1. hydroxylated monoclinic HfO2(-111) surface with terminal and bridging OH densities of 2.3 and 2.3 nm⁻², respectively, reaction O-Hf(NEtMe)3* → O-HfH(NEtMe)2* + MeN=CHMe (β-hydride elimination; following O-H* + Hf(NEtMe)4 → O-Hf(NEtMe)3* + HNEtMe; the grafted Hf is bonded to two O of the surface), 1.31 nm² supercell: ωB97M-V//r²SCAN+rVV10 (remark: not checked against measurements) ΔE to the non-interacting products (reaction energy) 2.17 eV, energy change of reaction to the separated products at the most favorable site identified 2.02 eV, ΔE(ads. products), pre-desorption reaction energy 1.68 eV, energy required to desorb the gaseous product 0.49 eV
2. step acac → CH3C(O)CHC(CH2)O + H with all species adsorbed on ruthenium (10-11), acac: acetylacetonate: r²SCAN+rVV10//rev-vdW-DF2 (remark: not checked against measurements) ΔE of reaction with adsorbates at infinite separation -0.64 eV